DFT results

| crystal | space group | lab value | method | result |
|---|---|---|---|---|
| In2AlN3 | Cmc21 | - | r2SCAN meta-GGA | high-frequency relative permittivity 6.09; ionic contribution to the dielectric constant 4.95; n 2.47; optical birefringence 0.021; sub-bandgap reflectance 0.179; electronic contribution to the polarizability 12.3 Å³ per formula unit |
| Hg-1212 (Hg-1212) | - | - | HSE06 hybrid DFT | high-frequency relative permittivity 4.37; n 2.09; optical birefringence 0.042; sub-bandgap reflectance 0.124; electronic contribution to the polarizability 24.2 Å³ per formula unit |
| monoclinic Pr3Si2S8Br | C2/c, monoclinic | - | r2SCAN meta-GGA | high-frequency relative permittivity 5.62; ionic contribution to the dielectric constant 7.57; n 2.37; optical birefringence 0.063; sub-bandgap reflectance 0.165; electronic contribution to the polarizability 48.7 Å³ per formula unit |
| X2-lutetium oxyorthosilicate | C2/c, monoclinic | refractive index = 1.82 (298 K, Ce-activated) | HSE06 hybrid DFT | high-frequency relative permittivity 3.20; n 1.79; optical birefringence 0.020; sub-bandgap reflectance 0.080; electronic contribution to the polarizability 10.4 Å³ per formula unit |
| hexagonal VWSe2S2 | P-6m2, hexagonal | - | HSE06 hybrid DFT | high-frequency relative permittivity 13.1; n 3.62; optical birefringence 1.673; sub-bandgap reflectance 0.321; electronic contribution to the polarizability 22.1 Å³ per formula unit |
| MgInGaSe4 | I-4 | - | HSE06 hybrid DFT | high-frequency relative permittivity 5.65; n 2.38; optical birefringence 0.047; sub-bandgap reflectance 0.166; electronic contribution to the polarizability 27.4 Å³ per formula unit |
| SnGeS2 | Pmc21 | - | HSE06 hybrid DFT | high-frequency relative permittivity 11.4; n 3.37; optical birefringence 0.203; sub-bandgap reflectance 0.294; electronic contribution to the polarizability 16.8 Å³ per formula unit |
| monoclinic Sr3MoN4 | C2/c, monoclinic | - | HSE06 hybrid DFT | high-frequency relative permittivity 4.60; n 2.14; optical birefringence 0.053; sub-bandgap reflectance 0.132; electronic contribution to the polarizability 19.6 Å³ per formula unit |
| orthorhombic Ba4B11O20F | Cmc2_1, orthorhombic | - | HSE06 hybrid DFT | high-frequency relative permittivity 2.61; n 1.62; optical birefringence 0.015; sub-bandgap reflectance 0.055; electronic contribution to the polarizability 36.4 Å³ per formula unit |
| Sr2GeO4 | P21/c | - | r2SCAN meta-GGA | high-frequency relative permittivity 3.22; ionic contribution to the dielectric constant 8.94; n 1.79; optical birefringence 0.034; sub-bandgap reflectance 0.081; electronic contribution to the polarizability 10.6 Å³ per formula unit |
| rhombohedral BaNi(SeO4)2 | R-3, rhombohedral | - | HSE06 hybrid DFT | high-frequency relative permittivity 3.10; n 1.76; optical birefringence 0.052; sub-bandgap reflectance 0.076; electronic contribution to the polarizability 16.1 Å³ per formula unit |
| monoclinic Fe2SeS3 | Pm, monoclinic | - | r2SCAN meta-GGA | high-frequency relative permittivity 16.3; ionic contribution to the dielectric constant 4.09; n 4.03; optical birefringence 0.440; sub-bandgap reflectance 0.363; electronic contribution to the polarizability 17.0 Å³ per formula unit |